{"compound": "individual Na atom on substrate-free graphene with an isolated C monovacancy", "method": "r2SCAN+rVV10", "remark": "not checked against measurements", "barrier to pass through the sheet from where it lands [eV]": 5.64}
{"compound": "GaAs(110) + 4.4 Cl/nm² (adsorbed on the bare surface)", "system": "A = 1.35 nm² per surface cell", "method": "r2SCAN+rVV10", "remark": "a rebuilt layer, which a real surface needn't reach", "mean Bader charge (added Cl bonded to 1 Ga) [e]": -0.61, "mean Cl-Ga bond length (added Cl bonded to 1 Ga) [Å]": 2.187}